Simulation summary

intermetallic Au$_4$Cu$_3$ (space group I4/mmm, tetragonal) by PET-OMat-S (machine-learned potential) (remark: without LO-TO splitting) => ω$_{max}$(Γ) 202 1/cm
MgTiZn2 (space group Fm-3m), (110) surface, 8.9 Å film by LDA => WF 4.57 eV
Pt (space group Fm-3m), (311) surface, 9.5 Å film by r2SCAN => ⟨d$_{NN}$⟩ 2.689 Å, separation of the film's two opposite outermost atomic planes 7.944 Å, shortest nearest-neighbor distance 2.654 Å
FeBi$_2$F$_8$ (iron bismuth fluoride) (space group C2/m, monoclinic), (110)-oriented surface, 11.5 Å thin film by BEEF-vdW => largest single-site spin moment (m$_{max}$) 3.668 μ_B
MgCd3S3Se (space group Cm), neutral Cd vacancy (next to 2 S and 2 Se), 48-atom cell by r2SCAN => average outward breathing displacement of the defect's nearest neighbours -0.174 Å, maximum atomic displacement in the host lattice 0.211 Å
intermetallic YRh$_3$Sn$_2$ (space group P6mm, hexagonal), neutral Rh on the Sn site ($\mathrm{Rh_{Sn}}$), calculated in a cell of 36 atoms by vdW-DF3-opt2 => density of states within about 0.4 eV of the Fermi energy 0.533 states/eV per atom
W2SeTe3 (space group Pmc21) by rVV10 => formation enthalpy -0.08 eV atom⁻¹
RuIr3Co (space group C2/m), (100) surface, 9.7 Å film by LDA => WF 5.36 eV
CdS (cadmium sulfide) (space group P1, triclinic), neutral missing Cd atom ($\mathrm{v_{Cd}}$) (site 6 of 6), 36-atom cell, Cd-rich growth conditions by TM (remark: doubtful: it includes the strain energy of another functional's geometry) => formation energy 3.84 eV
intermetallic LaIrAuAl$_5$ (100) surface (space group Imm2, orthorhombic), 10.3 Å thin film by r2SCAN => specific surface energy 1.41 J/m^2
intermetallic Nb$_3$IrPt$_2$ (110) surface (space group P4/mmm, tetragonal), 6.0 Å thin film by r2SCAN => WF 4.48 eV
intermetallic Y$_3$Ir$_2$Ga$_9$ (space group C2/m, monoclinic), neutral missing Ir atom ($\mathrm{v_{Ir}}$), 28-atom supercell, referenced to the pure elements by HSE06 (remark: doubtful: it includes the strain energy of another functional's geometry) => formation energy 1.60 eV
Pb3SnSeTe3 (space group Pmm2), neutral Te-on-Sn antisite, 32-atom cell, from the pure elements by BLYP (remark: doubtful: it includes the strain energy of another functional's geometry) => formation energy 1.59 eV
Y$_3$PdNiCuAl$_3$ (space group P3, trigonal), neutral Y on the Al site ($\mathrm{Y_{Al}}$), 27-atom supercell, referenced to the pure elements by HSE06 (remark: doubtful: it includes the strain energy of another functional's geometry) => formation energy 1.50 eV
ZrNi$_3$Ge$_2$ (zirconium nickel germanide) (space group P6$_3$/mmc, hexagonal), (10$\bar{1}$0)-oriented surface, 10.3 Å thin film by r2SCAN => ⟨d$_{NN}$⟩ 2.416 Å, separation of the film's two opposite outermost atomic planes 9.188 Å, shortest nearest-neighbor distance 2.285 Å
Hf$_3$ZrO (hafnium zirconium oxide) (space group P1, triclinic), C-on-O substitution ($\mathrm{C_{O}}$) (next to 5 Hf and 1 Zr), on 1 of 6 sublattice sites by MACE-MPA-0 (machine-learned potential) => substitution energy 3.96 eV